Relaxed structures from a DFT study of an N vacancy near the interface of SiO2 on the polar faces of Al0.25Ga0.75N

They can include metastable forms and reference structures, such as a clean host or a free molecule. Learned potentials proposed many of the starting structures, and made any amorphous part.

A periodic cell (Al20Ga59H6N74O73Si33, charge -1), relaxed in r2SCAN:
265
Lattice="11.4786 0 0 -0.4415 11.4701 0 0.8757 -0.6175 24.9292" pbc="T T T"
N 2.295 8.858 0.43
N 8.498 7.193 0.487
N 4.627 11.073 0.563
N 9.403 4.164 0.666
N 6.246 4.912 0.717
N 3.296 5.735 0.688
N 0.159 6.455 0.685
N 5.426 7.948 0.664
N 1.879 0.424 0.845
N 7.236 1.909 0.841
N 1.027 3.396 0.826
N 10.76 9.578 0.841
N 7.787 10.337 0.827
N 10.382 1.142 0.922
N 4.137 2.713 0.926
Ga 8.036 5.418 1.243
Ga 1.919 7.045 1.25
Ga 10.298 7.725 1.229
Ga 4.094 9.313 1.206
Ga 6.792 0.095 1.342
Ga 3.745 0.86 1.289
Ga 11.154 4.706 1.326
Ga 7.22 8.53 1.303
Al 1.055 10.083 1.291
Ga 9.018 2.4 1.402
Ga 2.779 3.991 1.389
Al 5.021 6.187 1.353
Al 9.485 10.866 1.435
Al 0.601 1.659 1.463
Ga 5.923 3.181 1.464
N 3.734 0.875 3.249
N 8.042 5.462 3.222
N 5.006 6.232 3.25
N 1.966 7.029 3.231
N 10.277 7.733 3.201
N 7.157 8.498 3.247
N 4.101 9.24 3.2
N 1.105 10.009 3.204
N 6.771 0.098 3.285
N 0.641 1.643 3.323
N 8.984 2.408 3.341
N 2.793 4.024 3.311
N 11.167 4.696 3.268
N 9.439 10.806 3.303
N 5.936 3.222 3.366
Ga 1.987 0.351 3.922
Ga 10.337 1.129 3.936
Ga 4.13 2.688 3.876
Ga 1.033 3.441 3.935
Ga 9.391 4.215 3.918
Al 6.324 4.991 3.896
Al 3.258 5.763 3.882
Ga 0.162 6.487 3.865
Ga 8.514 7.234 3.882
Al 5.418 8.003 3.853
Al 2.379 8.772 3.872
Ga 10.781 9.517 3.86
Ga 7.653 10.29 3.92
Ga 4.562 11.044 3.92
Ga 7.213 1.879 3.957
N 4.14 2.757 5.765
N 6.338 5.003 5.784
N 3.224 5.781 5.779
N 0.176 6.444 5.837
N 8.517 7.253 5.83
N 5.402 8.037 5.761
N 2.392 8.736 5.79
N 10.766 9.519 5.8
N 2.012 0.362 5.87
N 10.336 1.109 5.866
N 7.192 1.835 5.893
N 0.992 3.439 5.862
N 9.437 4.209 5.862
N 7.606 10.32 5.876
N 4.583 11.016 5.863
Ga 5.907 3.213 6.442
Ga 2.783 3.975 6.406
Al 11.18 4.681 6.448
Al 1.916 6.984 6.409
Ga 10.296 7.742 6.445
Al 4.12 9.27 6.431
Ga 1.059 10.043 6.443
Ga 9.419 10.783 6.45
Al 6.722 0.087 6.491
Ga 0.651 1.603 6.489
Ga 8.986 2.385 6.457
Ga 8.082 5.467 6.508
Ga 5.004 6.253 6.479
Ga 7.162 8.509 6.485
Ga 3.808 0.995 6.643
N 2.803 3.894 8.346
N 11.172 4.618 8.333
N 1.912 6.914 8.311
N 4.141 9.22 8.348
N 6.623 0.067 8.393
N 0.677 1.519 8.428
N 8.974 2.339 8.375
N 5.904 3.25 8.397
N 10.236 7.714 8.387
N 7.105 8.459 8.449
N 0.973 9.955 8.385
N 9.383 10.749 8.386
N 8.031 5.419 8.458
N 5.046 6.229 8.476
Al 4.153 2.651 8.775
Ga 0.094 6.422 8.925
Ga 2.344 8.715 8.912
Ga 10.322 1.064 8.995
Ga 7.179 1.869 8.995
Ga 1.038 3.335 9.026
Ga 9.4 4.126 9.022
Ga 3.265 5.649 9.011
Ga 7.59 10.271 8.998
Al 4.44 10.965 9.028
Ga 2.078 0.206 9.098
Al 6.318 4.943 9.125
Ga 8.483 7.209 9.097
Al 5.393 7.988 9.135
Ga 10.701 9.482 9.054
N 4.073 2.585 10.649
N 11.6 6.438 10.849
N 10.256 1.085 10.908
N 7.225 1.86 10.932
N 9.407 4.06 10.942
N 2.312 8.63 10.857
N 7.643 10.254 10.913
N 0.979 3.261 10.973
N 3.185 5.651 11.001
N 8.488 7.19 11.039
N 4.523 10.916 10.957
Ga 3.627 0.807 11.127
N 6.285 4.882 11.084
N 5.315 8.022 11.124
N 10.728 9.499 11.05
N 1.808 0.265 11.216
Al 1.848 6.882 11.17
Ga 6.729 0.079 11.511
Ga 5.784 3.013 11.542
Ga 11.184 4.627 11.516
Ga 9.376 10.792 11.531
Al 0.483 1.524 11.623
Al 8.958 2.326 11.563
Ga 2.761 3.783 11.597
Ga 1.064 9.927 11.565
Ga 8.132 5.359 11.68
Ga 10.276 7.675 11.728
Ga 7.182 8.502 11.678
Al 3.914 9.261 11.681
Ga 4.952 6.168 11.789
O 5.237 2.138 13.076
H 2.912 3.664 13.11
H 10.52 7.796 13.237
O 2.811 9.528 13.159
O 6.886 -0.144 13.278
O 11.62 1.149 13.276
O 9.143 2.126 13.282
O 11.401 5.123 13.251
O 8.713 5.285 13.396
O 7.549 8.88 13.442
O 4.962 6.115 13.627
O 9.061 11.047 13.728
Si 10.187 1.135 13.999
Si 7.493 10.378 14.021
Si 10.109 5.243 14.197
Si 5.302 2.347 14.668
Si 3.076 9.259 14.767
O 6.416 3.527 14.9
Si 4.192 6.321 15.027
O 3.351 7.696 14.954
O 4.395 10.13 15.009
O 3.796 2.685 15.189
O 10.208 4.006 15.234
O 3.035 5.185 15.226
O 10.143 6.549 15.202
O 5.754 1.083 15.572
O 10.526 1.471 15.552
O 6.967 10.464 15.559
O 1.198 3.176 15.707
Si 2.732 3.711 15.831
O 1.873 9.602 15.812
Si 5.447 10.981 15.88
Si 11.097 2.939 16.026
O 7.834 5.579 16
Si 7.202 4.07 16.195
Si 9.02 6.676 16.34
O 5.154 6.441 16.369
O 8.677 8.27 16.556
O 10.915 9.72 16.686
O 8.232 2.982 16.804
Si 0.976 9.448 17.163
O 3.03 3.806 17.401
O 6.067 4.216 17.352
Si 9.476 9.419 17.391
O 5.019 10.652 17.398
O 10.713 3.082 17.611
O 8.581 10.746 17.697
Si 5.671 5.729 17.758
O 9.553 6.219 17.805
O 1.078 7.99 17.921
Si 9.168 2.97 18.136
O 1.46 10.587 18.238
O 6.988 6.301 18.573
Si 3.159 4.644 18.754
O 4.434 5.651 18.786
Si 5.426 -0.378 18.945
O 1.862 5.593 18.934
O 9.895 8.928 18.885
Si 8.506 0.071 19.038
O 9.004 1.597 18.956
Si 8.509 5.799 18.975
O 4.493 0.945 19.116
O 8.678 4.186 19.11
O 6.931 0.058 19.281
Si 1.42 7.112 19.266
Si 1.706 -0.334 19.763
O 3.377 3.477 19.839
O 4.49 9.79 19.804
O 2.108 1.217 19.978
O 2.656 7.859 19.991
Si 3.588 1.898 20.087
Si 9.991 9.856 20.219
O 11.209 10.907 20.183
O 8.973 6.515 20.342
O 11.642 6.907 20.294
O 8.679 10.776 20.333
Si 3.305 9.152 20.715
O 2.169 10.301 20.809
Si 10.262 7.146 21.094
O 10.135 8.739 21.357
O 4.355 1.924 21.504
O 5.796 -0.241 22.076
O 3.661 8.691 22.239
Si 5.26 1.175 22.588
O 10.168 6.482 22.603
O 6.178 8.65 23.126
O 5.361 4.199 23.205
O 1.568 7.327 23.219
O 8.795 4.111 23.348
O 11.502 4.268 23.268
O 2.765 4.73 23.307
O 10.206 1.919 23.364
O 6.461 1.952 23.358
O 7.426 6.27 23.38
O 8.216 -0.55 23.544
O 1.557 0.897 23.47
O 4.704 6.625 23.509
O 8.754 8.346 23.549
Si 2.701 8.404 23.538
Ga 6.029 10.383 23.514
O 1.997 9.882 23.642
O 10.35 10.366 23.607
O 4.135 0.665 23.721
Ga 7.032 3.737 23.706
Ga 1.194 5.585 23.663
Si 8.98 6.764 23.68
Si 10.219 3.465 23.779
Si 4.216 5.095 23.818
Si 6.171 7.253 23.816
Ga 11.295 0.607 23.876
Si 2.719 -0.041 24.018
Si 8.877 9.874 23.987
H 8.087 1.255 24.745
H 1.916 2.751 24.73
H 11.585 9.056 24.749
H 5.106 2.138 24.843

A periodic cell (Al20Ga59H6N74O73Si33, net moment 1 μB), relaxed in r2SCAN:
265
Lattice="11.4786 0 0 -0.4415 11.4701 0 0.8757 -0.6175 24.9292" pbc="T T T"
N 8.505 7.186 0.491
N 2.304 8.851 0.45
N 4.635 11.073 0.586
N 9.412 4.162 0.688
N 6.251 4.906 0.744
N 3.303 5.729 0.72
N 0.168 6.453 0.71
N 5.431 7.945 0.688
N 7.796 10.335 0.845
N 1.891 0.423 0.866
N 10.389 1.139 0.938
N 7.24 1.909 0.868
N 1.041 3.398 0.852
N 10.768 9.577 0.855
N 4.146 2.708 0.95
Ga 10.304 7.723 1.236
Ga 4.102 9.313 1.22
Ga 3.756 0.859 1.307
Ga 11.163 4.706 1.343
Ga 8.042 5.416 1.253
Ga 1.928 7.044 1.269
Ga 7.23 8.526 1.311
Al 1.065 10.08 1.299
Ga 6.802 0.092 1.357
Ga 9.027 2.398 1.414
Ga 2.793 3.986 1.419
Al 5.029 6.186 1.374
Al 9.495 10.864 1.448
Al 0.609 1.659 1.471
Ga 5.927 3.179 1.493
N 8.053 5.465 3.241
N 10.289 7.737 3.216
N 4.117 9.246 3.226
N 1.117 10.009 3.218
N 6.783 0.1 3.309
N 3.744 0.875 3.279
N 0.65 1.649 3.337
N 11.182 4.701 3.288
N 5.02 6.237 3.275
N 1.982 7.032 3.255
N 7.172 8.501 3.262
N 9.453 10.809 3.321
N 8.993 2.413 3.358
N 5.936 3.222 3.404
N 2.815 4.018 3.35
Ga 1.987 0.35 3.915
Ga 10.346 1.134 3.944
Ga 4.139 2.678 3.919
Ga 1.044 3.447 3.948
Ga 9.405 4.221 3.928
Al 6.336 4.996 3.912
Al 3.273 5.768 3.9
Ga 0.175 6.495 3.876
Ga 8.529 7.239 3.894
Al 5.434 8.008 3.867
Al 2.394 8.777 3.888
Ga 10.795 9.518 3.87
Ga 7.669 10.291 3.93
Ga 4.577 11.045 3.932
Ga 7.227 1.883 3.972
N 4.145 2.721 5.842
N 6.35 5.005 5.807
N 3.245 5.785 5.802
N 8.538 7.265 5.848
N 5.423 8.051 5.782
N 2.416 8.752 5.814
N 10.789 9.531 5.816
N 2.007 0.367 5.874
N 10.351 1.121 5.879
N 7.21 1.846 5.913
N 1.008 3.454 5.879
N 9.456 4.223 5.878
N 0.196 6.461 5.853
N 7.628 10.331 5.894
N 4.599 11.032 5.901
Ga 2.792 3.989 6.427
Al 1.936 6.999 6.42
Al 6.756 0.101 6.505
Ga 0.657 1.625 6.492
Ga 9.005 2.401 6.463
Ga 5.928 3.217 6.461
Al 11.198 4.703 6.456
Ga 8.101 5.481 6.516
Ga 5.024 6.267 6.492
Ga 10.319 7.759 6.462
Ga 7.186 8.521 6.498
Al 4.145 9.277 6.457
Ga 1.075 10.05 6.462
Ga 9.444 10.793 6.46
Ga 3.771 0.939 6.601
N 11.198 4.657 8.343
N 1.94 6.951 8.324
N 6.671 0.097 8.414
N 0.701 1.563 8.435
N 8.998 2.366 8.385
N 5.915 3.257 8.419
N 2.821 3.926 8.368
N 10.277 7.758 8.411
N 4.183 9.254 8.38
N 1.034 10.015 8.414
N 9.43 10.769 8.399
N 8.055 5.447 8.47
N 5.072 6.254 8.492
N 7.138 8.483 8.466
Al 4.166 2.724 8.848
Ga 0.126 6.457 8.944
Ga 2.381 8.746 8.93
Ga 10.348 1.091 8.995
Ga 7.215 1.899 9.014
Ga 1.051 3.378 9.039
Ga 9.429 4.157 9.02
Ga 3.286 5.691 9.022
Ga 7.644 10.286 9.008
Ga 2.1 0.294 9.106
Al 6.343 4.97 9.127
Ga 8.523 7.24 9.107
Ga 10.763 9.523 9.09
Al 4.521 10.989 9.057
Al 5.429 8.01 9.152
N 4.099 2.655 10.685
N 10.312 1.114 10.901
N 9.44 4.093 10.933
N 0.16 6.479 10.87
N 2.363 8.67 10.87
N 7.701 10.28 10.924
N 7.26 1.9 10.964
N 1.004 3.301 10.985
N 3.213 5.701 11.007
N 4.538 11.003 10.973
N 6.315 4.918 11.089
N 8.539 7.231 11.05
N 5.348 8.067 11.146
N 10.827 9.566 11.093
N 1.989 0.375 11.164
Al 1.883 6.933 11.193
Ga 6.796 0.097 11.507
Ga 3.812 0.974 11.535
Ga 5.818 3.06 11.532
Ga 11.207 4.665 11.521
Al 0.55 1.545 11.61
Al 9.018 2.36 11.561
Ga 2.772 3.857 11.606
Ga 1.178 10.022 11.625
Ga 9.438 10.825 11.552
Ga 8.165 5.394 11.661
Ga 7.223 8.528 11.69
Al 3.949 9.323 11.664
Ga 4.978 6.202 11.799
Ga 10.333 7.727 11.751
O 5.043 1.961 12.997
H 2.912 3.717 13.117
O 2.707 9.723 13.123
O 11.676 1.022 13.236
O 6.908 -0.104 13.28
O 9.242 2.125 13.264
O 11.392 5.122 13.265
H 10.542 7.832 13.265
O 8.693 5.246 13.378
O 7.532 8.897 13.46
O 4.976 6.029 13.625
O 9.068 11.037 13.737
Si 10.246 1.097 13.984
Si 7.49 10.395 14.037
Si 10.083 5.225 14.188
Si 5.182 2.245 14.619
O 3.227 7.653 14.63
Si 3.009 9.243 14.695
O 6.359 3.386 14.757
O 4.418 9.967 14.936
Si 4.117 6.327 14.957
O 3.706 2.676 15.126
O 10.148 3.989 15.222
O 2.983 5.185 15.221
O 10.089 6.537 15.176
O 5.582 0.98 15.526
O 10.559 1.45 15.53
O 6.926 10.474 15.563
O 1.135 3.198 15.692
Si 2.671 3.711 15.816
O 1.887 9.542 15.822
O 7.737 5.57 15.881
Si 5.373 10.89 15.856
Si 11.044 2.939 16.025
Si 7.104 4.054 16.052
O 5.018 6.563 16.326
Si 8.933 6.65 16.283
O 8.626 8.249 16.517
O 10.911 9.646 16.644
O 8.117 2.993 16.733
O 5.905 4.254 17.131
Si 0.96 9.389 17.163
Si 9.462 9.377 17.348
O 2.973 3.757 17.382
O 4.886 10.566 17.353
O 10.604 3.07 17.59
O 8.599 10.727 17.631
Si 5.569 5.75 17.655
O 9.448 6.158 17.74
O 1.067 7.929 17.91
Si 9.045 2.958 18.077
O 1.428 10.533 18.235
O 6.898 6.271 18.48
Si 3.112 4.593 18.737
O 4.37 5.62 18.72
O 9.868 8.895 18.846
Si 5.361 -0.46 18.907
O 8.87 1.576 18.873
O 1.807 5.527 18.947
Si 8.407 5.769 18.921
Si 8.461 0.026 18.962
O 4.472 0.888 19.106
O 8.543 4.154 19.066
O 6.887 -0.072 19.176
Si 1.373 7.052 19.267
Si 1.675 -0.385 19.764
O 3.366 3.424 19.811
O 4.435 9.724 19.788
O 2.094 1.162 19.982
O 2.603 7.788 20.012
Si 3.575 1.847 20.08
Si 9.944 9.829 20.182
O 11.175 10.866 20.172
O 8.891 6.488 20.282
O 11.567 6.874 20.262
O 8.644 10.766 20.27
Si 3.259 9.09 20.715
O 2.124 10.238 20.81
Si 10.178 7.114 21.049
O 10.043 8.707 21.32
O 4.351 1.895 21.492
O 5.798 -0.254 22.081
O 3.645 8.652 22.237
Si 5.261 1.165 22.588
O 10.103 6.453 22.559
O 5.356 4.186 23.236
O 6.162 8.646 23.154
O 11.492 4.283 23.286
O 2.763 4.718 23.34
O 1.551 7.327 23.252
O 6.462 1.942 23.36
O 10.214 1.918 23.386
O 8.792 4.104 23.381
O 7.41 6.262 23.4
O 1.564 0.892 23.496
O 4.696 6.616 23.539
Ga 6.035 10.384 23.524
O 8.222 -0.554 23.564
O 8.75 8.338 23.572
Si 2.702 8.391 23.553
O 10.357 10.355 23.617
O 4.145 0.666 23.734
Ga 7.03 3.723 23.724
Ga 1.198 5.582 23.684
Si 8.967 6.751 23.68
O 2.019 9.879 23.664
Si 10.221 3.464 23.798
Si 4.215 5.085 23.847
Si 6.162 7.248 23.839
Ga 11.301 0.598 23.885
Si 2.732 -0.043 24.035
Si 8.883 9.866 24.001
H 8.086 1.259 24.771
H 1.938 2.76 24.755
H 11.592 9.055 24.763
H 5.113 2.133 24.866

A periodic cell (Al20Ga59H6N74O73Si33, charge -2, net moment 1 μB), relaxed in r2SCAN:
265
Lattice="11.4786 0 0 -0.4415 11.4701 0 0.8757 -0.6175 24.9292" pbc="T T T"
N 2.279 8.842 0.406
N 8.48 7.182 0.48
N 4.607 11.056 0.545
N 9.385 4.155 0.648
N 5.412 7.93 0.647
N 6.23 4.897 0.707
N 3.281 5.72 0.677
N 0.142 6.444 0.668
N 1.853 0.41 0.823
N 7.213 1.902 0.822
N 1.012 3.39 0.805
N 10.737 9.562 0.811
N 7.768 10.322 0.802
N 10.357 1.133 0.895
N 4.116 2.701 0.911
Ga 8.017 5.404 1.24
Ga 1.903 7.029 1.243
Ga 10.28 7.712 1.221
Ga 4.076 9.294 1.191
Ga 6.776 0.086 1.322
Ga 3.723 0.848 1.273
Ga 11.137 4.696 1.317
Ga 7.2 8.518 1.295
Al 1.033 10.064 1.266
Al 0.577 1.654 1.437
Ga 8.995 2.391 1.386
Ga 2.763 3.976 1.391
Al 5.003 6.173 1.35
Al 9.467 10.854 1.411
Ga 5.897 3.167 1.463
N 3.707 0.852 3.223
N 8.016 5.445 3.214
N 4.985 6.215 3.244
N 1.95 7.005 3.219
N 10.254 7.716 3.186
N 7.134 8.483 3.231
N 4.081 9.216 3.172
N 1.082 9.977 3.166
N 6.757 0.09 3.255
N 0.609 1.643 3.288
N 8.957 2.402 3.319
N 2.779 4.001 3.309
N 11.147 4.686 3.254
N 9.421 10.794 3.274
N 5.901 3.205 3.362
Ga 10.759 9.502 3.844
Ga 1.944 0.33 3.875
Ga 10.31 1.12 3.914
Ga 7.189 1.87 3.948
Ga 4.103 2.65 3.901
Ga 1.014 3.43 3.929
Ga 9.372 4.203 3.914
Al 6.297 4.971 3.901
Al 3.24 5.739 3.889
Ga 0.144 6.474 3.861
Ga 8.49 7.219 3.874
Al 5.395 7.987 3.85
Al 2.36 8.753 3.857
Ga 7.634 10.278 3.899
Ga 4.547 11.023 3.889
N 1.93 0.332 5.792
N 10.293 1.105 5.836
N 4.105 2.685 5.795
N 6.307 4.976 5.785
N 3.204 5.747 5.784
N 0.162 6.434 5.827
N 8.49 7.234 5.815
N 5.379 8.017 5.755
N 2.377 8.719 5.77
N 10.734 9.498 5.776
N 7.594 10.303 5.842
N 4.591 10.982 5.805
N 7.168 1.831 5.874
N 0.973 3.433 5.851
N 9.419 4.203 5.853
Ga 2.774 3.93 6.435
Al 11.163 4.674 6.448
Al 1.907 6.969 6.411
Ga 10.271 7.726 6.43
Al 4.106 9.271 6.424
Ga 1.031 10.028 6.416
Ga 9.397 10.777 6.428
Al 6.714 0.076 6.461
Ga 0.61 1.595 6.454
Ga 8.955 2.381 6.453
Ga 5.863 3.183 6.466
Ga 8.053 5.451 6.506
Ga 4.982 6.237 6.489
Ga 7.141 8.5 6.474
Ga 3.744 0.88 6.65
N 6.686 0.066 8.348
N 11.161 4.63 8.33
N 1.914 6.915 8.312
N 4.13 9.296 8.338
N 0.596 1.554 8.386
N 8.943 2.359 8.368
N 5.886 3.264 8.411
N 2.82 3.834 8.371
N 10.216 7.71 8.366
N 7.091 8.459 8.432
N 0.956 9.963 8.357
N 9.372 10.757 8.359
N 8.013 5.423 8.454
N 5.023 6.245 8.48
Al 4.184 2.573 8.906
Ga 0.087 6.434 8.918
Ga 2.347 8.746 8.895
Ga 2.037 0.29 8.97
Ga 10.279 1.078 8.982
Ga 7.15 1.87 8.995
Ga 1.028 3.337 9.028
Ga 9.384 4.135 9.024
Ga 3.255 5.622 9.03
Ga 10.679 9.486 9.009
Ga 7.584 10.272 8.98
Al 4.46 11.125 8.975
Al 6.299 4.957 9.136
Ga 8.464 7.211 9.088
Al 5.367 8.027 9.125
N 4.046 2.691 10.78
N 11.587 6.461 10.841
N 2.285 8.675 10.844
Ga 3.584 0.828 10.938
N 10.228 1.104 10.9
N 7.203 1.874 10.932
N 9.39 4.077 10.948
N 7.612 10.272 10.898
N 4.5 10.917 10.936
N 0.961 3.281 10.972
N 3.165 5.688 11.02
N 8.474 7.203 11.031
N 10.67 9.504 10.993
N 6.282 4.912 11.099
N 5.309 8.031 11.101
N 1.769 0.284 11.207
Al 1.833 6.926 11.167
Ga 0.992 9.968 11.436
Ga 6.678 0.094 11.505
Ga 11.172 4.646 11.508
Ga 9.344 10.81 11.493
Al 0.466 1.543 11.61
Al 8.93 2.34 11.565
Ga 5.779 3.043 11.583
Ga 2.727 3.826 11.668
Ga 8.122 5.381 11.691
Ga 10.257 7.695 11.709
Ga 7.164 8.52 11.659
Al 3.914 9.27 11.673
Ga 4.94 6.197 11.792
O 5.348 2.198 13.15
H 2.757 3.773 13.194
O 11.398 5.152 13.243
H 10.507 7.83 13.216
O 2.979 9.325 13.215
O 6.87 -0.146 13.274
O 11.599 1.216 13.27
O 9.112 2.151 13.29
O 8.714 5.318 13.414
O 7.557 8.892 13.425
O 4.95 6.189 13.641
O 9.055 11.073 13.725
Si 10.172 1.165 13.992
Si 7.494 10.39 14.003
Si 10.117 5.266 14.201
Si 5.367 2.391 14.726
Si 3.158 9.248 14.829
O 6.441 3.6 14.991
Si 4.273 6.332 15.094
O 4.34 10.294 15.088
O 3.846 2.7 15.226
O 10.242 4.03 15.242
O 10.171 6.567 15.219
O 3.533 7.752 15.245
O 3.085 5.218 15.272
O 10.538 1.493 15.547
O 6.983 10.463 15.549
O 5.86 1.152 15.65
O 1.239 3.197 15.705
Si 2.774 3.731 15.841
O 1.861 9.574 15.785
Si 5.494 11.038 15.914
Si 11.137 2.951 16.014
O 7.909 5.56 16.084
Si 7.267 4.059 16.281
O 5.286 6.334 16.402
Si 9.074 6.681 16.382
O 8.694 8.268 16.593
O 10.921 9.735 16.712
O 8.306 2.952 16.838
Si 0.992 9.446 17.148
O 3.067 3.81 17.418
Si 9.486 9.425 17.42
O 5.139 10.676 17.446
O 6.18 4.167 17.492
O 10.786 3.08 17.612
O 8.581 10.744 17.739
Si 5.752 5.688 17.828
O 9.629 6.247 17.848
O 1.082 7.996 17.929
Si 9.253 2.959 18.16
O 1.497 10.585 18.219
O 7.057 6.292 18.642
Si 3.199 4.652 18.764
O 4.485 5.646 18.823
O 1.907 5.61 18.932
O 9.91 8.925 18.91
Si 5.489 -0.354 18.984
O 9.095 1.594 18.998
Si 8.586 5.798 19.009
Si 8.55 0.083 19.089
O 4.53 0.955 19.129
O 8.776 4.185 19.13
Si 1.455 7.124 19.266
O 6.978 0.114 19.366
Si 1.741 -0.329 19.739
O 4.544 9.802 19.821
O 2.129 1.226 19.946
O 3.398 3.487 19.855
O 2.696 7.883 19.971
Si 3.608 1.906 20.084
Si 10.035 9.853 20.239
O 11.249 10.907 20.169
O 11.699 6.9 20.318
O 9.036 6.509 20.383
O 8.725 10.772 20.376
Si 3.342 9.168 20.712
O 2.212 10.323 20.792
Si 10.325 7.146 21.125
O 10.21 8.741 21.376
O 4.35 1.922 21.512
O 5.779 -0.254 22.076
O 3.668 8.692 22.238
Si 5.25 1.162 22.591
O 10.207 6.484 22.636
O 6.176 8.63 23.108
O 5.349 4.18 23.198
O 11.497 4.246 23.25
O 1.57 7.309 23.188
O 10.188 1.912 23.339
O 8.784 4.102 23.328
O 2.754 4.717 23.294
O 1.538 0.881 23.443
O 6.455 1.937 23.354
O 7.427 6.258 23.365
O 8.195 -0.565 23.523
O 4.7 6.604 23.489
O 8.749 8.335 23.518
Si 2.692 8.392 23.524
Ga 6.01 10.36 23.509
O 1.979 9.868 23.618
O 10.329 10.362 23.583
O 4.116 0.652 23.712
Ga 7.023 3.726 23.704
Ga 1.181 5.573 23.651
Si 8.979 6.756 23.676
Si 10.206 3.456 23.763
Si 4.204 5.079 23.81
Si 6.165 7.233 23.802
Ga 11.276 0.601 23.857
Si 2.698 -0.055 24
Si 8.859 9.862 23.967
H 8.057 1.256 24.726
H 1.908 2.76 24.71
H 11.559 9.034 24.719
H 5.084 2.136 24.829
